GFN1-xTB (tight binding) gives Pt8Al (space group I4/mmm) a VRH shear modulus G of 30.95 GPa, a Young's modulus (Voigt–Reuss–Hill average) of 87.86 GPa, an elastic constant C11 of 236.3 GPa, an elastic constant C12 of 153.1 GPa, an elastic constant C13 of 159.2 GPa and an elastic constant C33 of 216.8 GPa.
AK13 predicts that C6H6AlIO2 (space group P-1) (at 2 GPa) has a calculated E_g of 3.29 eV.
r2SCAN predicts that Mg4Pd3Cd (space group R-3m) has an atomic volume of 16.8 Å^3/atom.
MACE-MPA-0 (machine-learned potential) predicts that ScHfP2 (space group R-3m) has an atomic volume of 18.0 Å^3/atom.
HSE06 gives W4Ag (space group I4/m) a calculated E_g of 0.00 eV.
r2SCAN predicts that TiRu6Al5 (space group Cmmm) has a cell length a of 4.241 Å, a b of 12.69 Å, a unit-cell parameter c of 6.008 Å, a mass density of 8.108 g/cm³ and an average nearest-neighbor distance ⟨d_NN⟩ of 2.582 Å.
r2SCAN predicts that Pd6PbSb (space group C2/m) (C2/m site ordering) has a formation enthalpy of -0.34 eV/atom.
rVV10 predicts that C2H6Br5SeTa (space group Cmc21) has a formation enthalpy of -0.60 eV/atom.
r2SCAN predicts that MgSnF6 (space group P4/mmm) (ordered P4/mmm structure with 67% unlike-atom pairs) has an atomic volume of 15.5 Å^3/atom.
PBEsol predicts that Ag3PTe2S2 (space group Pc) has a formation enthalpy of -0.05 eV/atom.
PET-OMat-S+D3(BJ) (machine-learned potential) gives Li2TeCl6 (space group P-31c) a formation enthalpy of -1.44 eV/atom.
r2SCAN gives In3PAsSb (space group Pm) ((001) plane strained biaxially by +2%) a longest As bond length in the first coordination shell of 2.727 Å and a strain perpendicular to the (001) plane of -1.122 %.
r²SCAN+D3(BJ) gives C3H5N9 (space group P-1) ((001)-plane biaxial strain: +3%, cell clamped out of plane) a conduction-band effective mass of 2.65 mₑ.
HSE06 predicts that Mg2Zn3S2Te3 (space group R3m) (-1% uniaxial strain along [1-100]) has a calculated minimum direct band gap of 1.579 eV, an energy relative to the unstrained structure of 0.563 meV atom⁻¹ and a uniaxial stress (+ tensile, − compressive) of -0.601 GPa.
PBEsol predicts that Cr3Te2Se2 (space group C2/m) (FM ordering) has a magnetic moment per atom of 1.38 Bohr magnetons per atom.
r²SCAN+D3(BJ) gives Al2NP (space group R3m) ((10-10) plane strained biaxially by +0.8%) a unit-cell parameter c of 17.44 Å, a mass density of 2.746 g/cm³, an average nearest-neighbor distance ⟨d_NN⟩ of 2.023 Å, a shortest N–X distance (X in the first shell) of 1.900 Å, a longest N bond length in the first coordination shell of 2.068 Å and a strain perpendicular to the (10-10) plane of -0.517 %.